First-principles data

Within GGA-PBEsol, CdZnTe2 in P3m1 is found to have a mass per unit volume of 5.846 g/cm3, an average nearest-neighbor distance of 2.673 Å, a length of lattice vector a of 4.410 Å, a unit-cell edge length c of 7.302 Å and a mean distance between the tellurium site and the 4 closest atoms of 2.716 Å.

Within GW (G0W0 from PBE), ZrPtS4 in P2/m (+2% uniaxial strain along [010]) is found to have a calculated smallest valence-to-conduction band gap at the same k-point of 1.424 eV.